{"compound": "Cu2CdO2", "space_group": "I4_1/amd, #141", "method": "DFT-HSE06", "formation energy [eV per atom]": -0.63}